Computed values

Formula  Case  Functional  Remark  ¹⁷O NMR quadrupolar coupling parameter C_Q [MHz]
a-InGaZnO4 (low density, 5.24 g/cc)  O atom (bonded to 2 In and 2 Zn; 3.89 Å from the defect) at interstitial H (charge +1; as a hydroxyl; nearest metals In at 2.6 Å, Zn at 2.6 Å, Ga at 2.7 Å, In at 2.8 Å and Zn at 2.8 Å)  LAK on r2SCAN geometries  such values missed their lab check; a learned potential made the glass  -1.72